We ran PBEsol on r2SCAN geometries on the Bi_V defect in hexagonal NV in P-6m2 (remark: not checked against measurements) and found that its dissolution energy of Bi with elemental bulk Bi and V as reference states is 9.50 eV.
When Sc at the bcc Mo Σ5 (210)[001] symmetric tilt GB (one solute atom per 0.89 nm²) is calculated with DFT-r2SCAN (remark: not checked against measurements), the free-surface segregation energy, ΔE_seg^FS, relative to substitutional solute in bulk Mo, for the lowest-energy site on either fracture surface (negative = segregation favored) is -1.70 eV.
We ran r2SCAN with HSE06 band edges + a hydrogenic model with r2SCAN's band mass on Li on Al's site in Ga7AlAs8 in F-43m (an ordered alloy) (remark: spin-orbit coupling matters here, and is left out) and found that its (0/-1) level relative to the valence band maximum is 0.04 eV, its (0/-1) level's depth below the conduction band minimum is 1.45 eV, its (-1/-2) level relative to the valence band maximum is 0.14 eV and its (-1/-2) level's depth below the conduction band minimum is 1.34 eV.
When Pt on Si's site next to Sb on Si's site in diamond cubic Si in Fd-3m (charge 0, spin 1/2, about Cs symmetry, nucleus: Pt with 3 Si at 2.30 to 2.33 Å and 1 Sb at 2.55 Å, part of the defect and with the most spin) is calculated with PBEsol on HSE06 geometries (remark: transition-metal guests' couplings missed their lab check; the orbital term is left out, and may be large), the axial component (A∥ − A_iso)/2 of the ¹⁹⁵Pt hyperfine tensor is 212 MHz.
We ran rev-vdW-DF2 on Ir in place of one Ni atom 1.6 Å below the Ni/Si-terminated NiSi(010) surface (axes b < a < c) and found that its vertical offset of Ir above the highest atoms of the clean substrate is -1.51 angstrom, its deviation of the iridium atom from the regular lattice position is 0.14 angstrom, its minimum Ir–Si interatomic distance is 2.35 angstrom, its minimum Ir–Ni interatomic distance is 2.67 angstrom, its Ir Bader charge is -1.61 e and its largest shift in a host atom's position is 0.17 angstrom.
When an In atom (bonded to 6 O; 2.82 Å from the defect) at interstitial H (charge +1; as a hydroxyl; nearest metals In at 2.5 Å, Ga at 2.7 Å, In at 2.7 Å, In at 2.8 Å and Ga at 2.9 Å) in amorphous InGaO_x (In/Ga = 1/1) is calculated with HSE06 on r2SCAN geometries (remark: such values missed their lab check, which had only other elements; a learned potential made the glass), the ¹¹⁵In nuclear quadrupole coupling constant (C_Q) is 144 MHz.
We ran transition-state theory on RPBE with r2SCAN+rVV10's prefactor on a single Au adatom on the Ag(100) surface (remark: the same calculation in r2SCAN+rVV10 missed its lab check on barriers; the prefactor is assumed, and may be tenfold off) and found that its surface exchange rate per path for the adatom at 25 °C is 39000 s⁻¹, its surface exchange rate per path for the adatom at 100 °C is 1.4e+06 s⁻¹, its surface exchange rate per path for the adatom at 250 °C is 8.2e+07 s⁻¹ and its surface exchange rate per path for the adatom at 400 °C is 7.8e+08 s⁻¹.
We ran DD-r2SCAN on C on O's site next to a vacancy of O in beta-Ga2O3 in C2/m (on the O site with 4 Ga neighbours at a mean 2.01 Å and the O site with 3 Ga neighbours at a mean 1.87 Å, net spin 0 μB at charge +2 and 1 μB at charge +1, in a metastable form at charge +1) (remark: one charge is never the lowest (negative U); the host also self-traps holes; such values missed their lab check) and found that its vertical optical emission energy, defect to valence band, charge +1 before capture is 1.80 eV.
We ran DFT-PBEsol on N diffusion along the Σ3 (112)[1-10] symmetric tilt grain boundary in fcc Rh (remark: the same calculation in r2SCAN missed its lab check) and found that its activation energy for diffusion along [1-10] (including any defect formation energy) is 0.39 eV, its activation energy for diffusion along [11-1] (including any defect formation energy) is 1.53 eV, its activation energy in the easiest direction minus the bulk value is -1.00 eV and its difference between grain-boundary and bulk activation energies plus segregation energy (lowest-barrier direction) is -1.74 eV.
We ran rev-vdW-DF2 on Ni(CH2CHCH) on the Ni-terminated (100) surface of δ-Ni2Si (axes b < a < c) bearing 8.6 SiCl species per nm² (1.05 nm² cell) (remark: this method missed its lab check on clean surfaces; the layer rearranges into a higher form than its reference, and a lower one may exist; the layer has a lower arrangement that the search missed) and found that its formation energy, ΔE_form, using solid Ni, CH4 gas and H2 gas as references is 4.14 eV and its ΔΔE_ads vs. clean surface (positive = weaker binding) is 1.36 eV.
We ran r2SCAN+rVV10//rev-vdW-DF2 on decomposition of adsorbed SiH3SiH2SiH2 to adsorbed SiH2SiH2 and adsorbed SiH3 on Co/Si-terminated CoSi2(110) (remark: the same calculation in rev-vdW-DF2 missed its lab check; a bond is so stretched that an adsorbate may be little more than its pieces; the barrier may be far too high, as the path may not begin at the reactant's lowest pose; no saddle, as the path falls straight to the products) and found that its ΔE_max of the proposed path vs. adsorbed reactant is 0.39 eV.
We ran PBEsol on r2SCAN geometries on one impact of a neutral 25 eV Ar atom on α-cristobalite SiO2(101) at a coverage of 4.9 F/nm² (incident along the normal, aimed at a point 0.1 Å from the highest Si atom, on a line that passes 0.72 Å from F 1.3 Å above the top and 0.10 Å from Si 0.1 Å below the top, slab at 0 K) (remark: not checked against measurements; one trajectory, not a mean) and found that its lasting change in total energy on going from the undisturbed target and free incident particle to the relaxed target plus any departed particles at rest is 3.67 eV.